Computed values

the reaction AlH(CH3)2* → AlH(CH3)* + CH3* on Al/Ni-terminated NiAl(110) precovered with 7.5 CH3 per nm² (0.94 nm² cell) was studied in RPBE//rev-vdW-DF2 (remark: the barrier may be far too high, as the path may not begin at the reactant's lowest pose; counts from the reactant's rearranged layer; the top may be too high, as its layer is in a higher form than the reactant's), where its E_TS relative to the gas-phase reactant equals 1.16 eV and its change in transition-state energy from the clean surface, with both energies relative to the gas equals 1.70 eV. Pt on Mg's site in MgO in Fm-3m (charge -1, spin 1/2, about D4h symmetry, nucleus: Mg with 6 O at 2.09 to 2.13 Å, 2.95 Å from the atom with the most spin, mean of 4 alike) was studied in PBEsol on HSE06 geometries, where its ²⁵Mg nuclear quadrupole coupling constant equals -1.37 MHz and its net spin within the atom's Voronoi cell equals -0.002 electrons. Within PBEsol on r²SCAN+rVV10 geometries, a Pca2_1 HfO2 (111) slab in vacuum (6 cation layers) (c-polarized, +P face with 1 extra OH⁻ and −P face with 1 extra H⁺, doped 2 Gd for Hf with 1 O vacancy per 45 Å² cell, dopants central) (remark: not checked against measurements; the doped film is only metastable) is found to have an E_sol (from bixbyite Gd2O3, releasing m-HfO2) of 0.230 eV per Gd. Cl2 on the clean Ti-terminated TiN(111) surface (coverage 1.08 per nm², reacted: split into 2 × Cl (on Ti), 1 Cl-Cl bond opened) was studied in RPBE (remark: the same calculation in r2SCAN+rVV10 missed its lab check; the slab's magnetism is unchecked), where its E_ads for reactive adsorption from the gas phase (negative if exothermic) equals -6.87 eV. A H–vacancy defect pair (H_i–V_C) in diamond (C) (N↑ − N↓ equivalent to 2 μB at q = -1 and 1 μB at q = -2) was studied in hybrid DFT (HSE06) (remark: such values missed their lab check), where its emission linewidth at 0 K for electron capture by the -1 charge state equals 0.24 eV and its emission bandwidth at 0 K for hole capture by a center of charge -2 equals 0.28 eV. The band of the bend of OH bonded to Al (4 modes per cell) at the reacting site before the step O-H* + HfCl4 → O-HfCl3* + HCl on hydroxylated α-Al2O3(1-102), with 4.1 terminal OH and 4.1 bridging OH per nm² (1.2 nm² cell) was studied in r²SCAN+rVV10 (remark: such values missed their lab check in r2SCAN+rVV10), where its harmonic frequency ω of the band's lowest-frequency mode equals 755 cm-1 and its upper end of the band's harmonic frequency range equals 768 cm-1. Manganese interstitial at the Lomer edge dislocation in Si in No. 227 (Burgers vector 1/2⟨110⟩, line along ⟨110⟩, glide plane (001), core structure: 5/7 ring, one defect per 15.4 Å of line) was studied in HSE06 on r²SCAN geometries (remark: the same calculation in r2SCAN missed its lab check; may be much too strong, as the cell's other dislocations add to the shear; the crystal between the cell's cores is strongly sheared), where its defect–dislocation binding energy at E_F = E_V + 0.23 eV, positive for attraction equals 0.42 eV and its defect–dislocation binding energy at E_F = E_V + 0.93 eV, positive for attraction equals 1.00 eV. Within RPBE//r²SCAN+rVV10, the etch step (*Ge)GeHCl2 + H2O(g) → *GeH + GeHCl2(OH)(g) (H2O breaking the last Ge-Ge back bond) on Ge(111), with one H on each top Ge atom (1.25 nm² cell) (remark: r2SCAN+rVV10 missed its lab check on barriers) is found to have an activation barrier relative to the adsorbed reactants of 1.71 eV, an E(TS) − E(separated reactants) of 1.73 eV and a transition-state energy relative to the adsorbed products of 1.40 eV.